Calculations on a C atom (in C11H13Hf; bonded to 3 H and Hf) of the adsorbed product of the step O-H* + HfCp2Me2 → O-Hf(C5H5)2Me* + CH4 on α-cristobalite SiO$_2$(101) surface with 4.9 single silanol groups per nm² (coverage 0.61 per nm²) with r²SCAN ΔSCF on r²SCAN+rVV10 geometries (remark: not checked against measurements; the product may have lower forms) yield a core-level C 1s binding-energy shift (relative to C bonded to 3 H and Hf in gaseous HfCp2Me2) of 0.41 eV, an initial-state part of the C 1s shift (relative to C bonded to 3 H and Hf in gaseous HfCp2Me2) of 1.06 eV and a final-state (screening) part of the C 1s shift (relative to C bonded to 3 H and Hf in gaseous HfCp2Me2) of -0.65 eV.